Computed values

crystal, case, method, remark, result, expt.
film of iron platinum (101) on RbPrSe2(10-14), -, r²SCAN+rVV10 with HSE06 band edges, this method failed a lab check: a barrier's change between two metals on one substrate; 4f levels left out, electron Schottky barrier 0.71 eV; hole Schottky barrier 1.80 eV, -
CuAu(101)/hafnium germanate (112) (scheelite type) stack, -, r²SCAN+rVV10 with HSE06 band edges, -, electron Schottky barrier 3.08 eV, -
1L-ZrNCl/Nb2CS2, -, r²SCAN+rVV10 with HSE06 band edges, "this method failed a lab check: a barrier's change between two contacts, against spectra", electron Schottky barrier 1.061 eV; hole Schottky barrier 1.82 eV, -
Ti3Rh5 contact to gallium nitride (0001), -, r²SCAN with HSE06 band edges, this method failed its lab check, electron Schottky barrier -0.07 eV; hole Schottky barrier 3.23 eV, -
NiSb on 3C-SiC(110), -, r²SCAN with HSE06 band edges, this method failed its lab check, electron Schottky barrier 0.74 eV; hole Schottky barrier 1.48 eV, -
film of nickel ditelluride (0001) on molybdenum diselenide (0001), -, r²SCAN+rVV10 with HSE06 band edges, this method failed a lab check: a barrier's change between two metals on one substrate, electron Schottky barrier 0.67 eV; hole Schottky barrier 0.73 eV, -
film of Pd3B(001) on silicon carbide (110) (F-43m), -, r²SCAN+rVV10 with HSE06 band edges, this method failed a lab check: a barrier's change between two metals on one substrate, electron Schottky barrier 0.75 eV; hole Schottky barrier 1.47 eV, -
film of hexagonal cobalt(10-11) on magnesium heptaboride (011), -, r²SCAN+rVV10 with HSE06 band edges, this method failed a lab check: a barrier's change between two metals on one substrate, electron Schottky barrier 1.17 eV; hole Schottky barrier 0.98 eV, -
Si→Bi substitution at the Ti5Si3(10-11)/Si(001) junction interface, 1.69×10¹⁴ per cm², r²SCAN, another sort of site lies lower; a lone dopant may differ; an idealized interface; this method failed its lab check, "n-type SBH 0.16 eV; φ_B,p 0.62 eV", -
film of scandium trialuminide (100) on magnesium antimonide (10-11), -, r²SCAN+rVV10 with HSE06 band edges, this method failed a lab check: a barrier's change between two metals on one substrate, electron Schottky barrier -0.14 eV; hole Schottky barrier 0.66 eV, -
film of potassium(100) on ruthenium diphosphide (101), -, r²SCAN+rVV10 with HSE06 band edges, this method failed a lab check: a barrier's change between two metals on one substrate, electron Schottky barrier 0.70 eV; hole Schottky barrier 0.34 eV, -
P-3m1 Ta2C(01-11) on P-4m2 AlInAs2(100) [zincblende (110)], -, r²SCAN+rVV10 with HSE06 band edges, this method failed a lab check: a barrier's change between two metals on one substrate, electron Schottky barrier 0.34 eV; hole Schottky barrier 1.06 eV, -
amorphous Al2Mg2O5 on Si3Ge, -, r²SCAN with hybrid band edges, a learned potential made the glass; this method failed its lab check, electron tunneling barrier 1.688 eV; hole tunneling barrier 3.988 eV, -
C substituting for As at the Pt(001)/GaAs(001) interface, 1.56×10¹⁴ per cm², r²SCAN, an idealized interface; this method failed its lab check on Si and Ge, "n-type SBH 0.74 eV; φ_B,p 0.22 eV", -
titanium monoselenide contact to 3C-SiC(001), -, r²SCAN with HSE06 band edges, this method failed its lab check, electron Schottky barrier 0.14 eV; hole Schottky barrier 2.09 eV, -
Fm-3m Al(110) on P21/c SrBiO3(010), -, r²SCAN+rVV10 with HSE06 band edges, this method failed a lab check: a barrier's change between two metals on one substrate, electron Schottky barrier -0.21 eV; hole Schottky barrier 1.30 eV, -
Zr2Pd contact to zinc oxide (10-10), -, r²SCAN with HSE06 band edges, this method failed its lab check, electron Schottky barrier -0.15 eV; hole Schottky barrier 2.65 eV, -
film of rhodium(100) on Cu2ZnGeTe4(001), -, r²SCAN+rVV10 with HSE06 band edges, this method failed a lab check: a barrier's change between two metals on one substrate, electron Schottky barrier 0.09 eV; hole Schottky barrier 0.30 eV, -
I41/amd MoB(001) on P-4m2 InGaP2(112) [zincblende (110)], -, r²SCAN+rVV10 with HSE06 band edges, this method failed a lab check: a barrier's change between two metals on one substrate, electron Schottky barrier 0.69 eV; hole Schottky barrier 1.09 eV, -
film of ErMg(100) on AgCu2PS4(010), -, r²SCAN+rVV10 with HSE06 band edges, this method failed a lab check: a barrier's change between two metals on one substrate; 4f levels left out, electron Schottky barrier 1.80 eV; hole Schottky barrier 0.70 eV, -
monolayer GeSe on Co(10-10), -, r²SCAN+rVV10 with HSE06 band edges, "the sheet didn't stay whole; this method failed a lab check: a barrier's change between two contacts, against spectra", electron Schottky barrier 1.041 eV; hole Schottky barrier 0.83 eV, -
P63/mmc Hf2S(10-10) on Pnma SrGd2O4(100), -, r²SCAN+rVV10 with HSE06 band edges, this method failed a lab check: a barrier's change between two metals on one substrate; 4f levels left out, electron Schottky barrier 1.38 eV; hole Schottky barrier 3.71 eV, -
film of SrGa4(112) on silicon carbide (100) (F-43m), -, r²SCAN+rVV10 with HSE06 band edges, this method failed a lab check: a barrier's change between two metals on one substrate, electron Schottky barrier 0.20 eV; hole Schottky barrier 2.03 eV, -
PtBi on GaN(0001), -, r²SCAN with HSE06 band edges, this method failed its lab check, electron Schottky barrier 0.74 eV; hole Schottky barrier 2.41 eV, -
film of tetragonal molybdenum dioxide (100) on silicon triboride (010), -, r²SCAN+rVV10 with HSE06 band edges, this method failed a lab check: a barrier's change between two metals on one substrate, electron Schottky barrier 1.04 eV; hole Schottky barrier 1.15 eV, -
molybdenum contact to aluminum nitride (10-10), -, r²SCAN with HSE06 band edges, this method failed its lab check, electron Schottky barrier 2.73 eV; hole Schottky barrier 2.88 eV, -
film of titanium disilicide (010) (Cmcm) on copper aluminum ditelluride (110), -, r²SCAN+rVV10 with HSE06 band edges, this method failed a lab check: a barrier's change between two metals on one substrate, electron Schottky barrier 1.35 eV; hole Schottky barrier 0.76 eV, -
film of ruthenium aluminide (110) on LaSb5O12(10-14), -, r²SCAN+rVV10 with HSE06 band edges, this method failed a lab check: a barrier's change between two metals on one substrate, electron Schottky barrier 1.97 eV; hole Schottky barrier 2.73 eV, -
Pm-3n Nb3Pt(110) on F-43m CdTe(110), -, r²SCAN+rVV10 with HSE06 band edges, this method failed a lab check: a barrier's change between two metals on one substrate, electron Schottky barrier 0.18 eV; hole Schottky barrier 1.11 eV, -
Cu(001) on Al2O3(0001) (corundum structure), -, r²SCAN+rVV10 with HSE06 band edges, -, electron Schottky barrier 4.88 eV, "Cu on Al2O3 (amorphous): Schottky barrier for electrons 3.6 eV (ALD film on (100) Si, not crystallized, internal photoemission)"
"trinickel silicide contact to silicon(001), with segregated O", -, r²SCAN with HSE06 band edges, this method failed its lab check, electron Schottky barrier 0.57 eV; hole Schottky barrier 0.55 eV, -
titanium monosilicide contact to AlGaSb2(001), -, r²SCAN with HSE06 band edges, this method failed a lab check: a barrier's change between two contacts on one III–V crystal; this method failed a lab check: a barrier's change between two nitrides or other such compounds on Si or Ge, electron Schottky barrier 0.43 eV; hole Schottky barrier 0.42 eV, -